HSE06-D3(BJ)//r2SCAN+rVV10 with a ωB97M-V cluster correction gives the etch step (*O)3Si(CH3) + HCl(g) → (*O)3SiCl + CH4(g) (HCl replacing CH3) on amorphous SiO2 with 4.1 × 10¹⁴ Si-CH3 groups/cm² (four-coordinate Si site, Si-O = 1.61/1.64/1.66 Å and Si-C = 1.84 Å in the initial state, 1.84 Å bond dissociates, 1.45 nm² periodic cell) (remark: not checked against measurements; may include the release of crowding strain; one patch of a glass that a learned potential made; one site of one small amorphous model) a relative energy of the separated products (separated reactants = 0) of -0.99 eV, a reaction energy ΔE_r (free reactants to adsorbed products, desorption excluded) of -1.22 eV and an E_des of the gaseous product of 0.23 eV. r2SCAN+rVV10//rev-vdW-DF2 gives the reaction CH3C* → CH3* + C* on Cu(111) (remark: not checked against measurements) a reaction energy with each species adsorbed separately of 1.64 eV.